{"formula": "MnSb (manganese antimonide)", "sg": "#216", "xc": "r²SCAN", "total magnetic moment per atom [μB/atom]": 2.00, "expt.": "MnSb (P63/mmc): saturation moment per atom = 1.76 μB (extrapolated to 0 K)"}
{"formula": "GaMo₃N₅ (gallium molybdenum nitride)", "sg": "#11", "xc": "r²SCAN", "total magnetic moment per atom [μB/atom]": 0.00}
{"formula": "Ba₂P (barium phosphide)", "sg": "#139", "xc": "r2SCAN+rVV10", "remark": "the magnetic order is undecided", "total magnetic moment per atom [μB/atom]": 0.11}
{"formula": "TiMo2Be9", "sg": "R-3m", "xc": "r²SCAN", "total magnetic moment per atom [μB/atom]": 0.00}
{"formula": "Nb₃MnP₄ (niobium manganese phosphide)", "sg": "#58", "xc": "r2SCAN+rVV10", "total magnetic moment per atom [μB/atom]": 0.00}
{"formula": "MgZn2Be2Te5", "sg": "C2", "xc": "r2SCAN+rVV10", "total magnetic moment per atom [μB/atom]": 0.00}
{"formula": "MgSb₅ (magnesium antimonide)", "sg": "#193", "xc": "r2SCAN+rVV10", "total magnetic moment per atom [μB/atom]": 0.00}
{"formula": "LaMn₃Cr₄O₁₂ (lanthanum manganese chromium oxide)", "sg": "#204", "xc": "r²SCAN", "total magnetic moment per atom [μB/atom]": 0.00}
{"formula": "In2Ta2O5", "sg": "Cmcm", "xc": "r²SCAN", "total magnetic moment per atom [μB/atom]": 0.00}
{"formula": "NiSc₂SbO₆", "sg": "#162", "xc": "r2SCAN+U+rVV10", "total magnetic moment per atom [μB/atom]": 0.00}
{"formula": "Fe₉F₃₁ (iron fluoride)", "sg": "#146", "xc": "r2SCAN+U", "total magnetic moment per atom [μB/atom]": 0.12}
{"formula": "ZrV2S5", "sg": "P4/mmm", "xc": "r2SCAN+rVV10", "total magnetic moment per atom [μB/atom]": 0.00}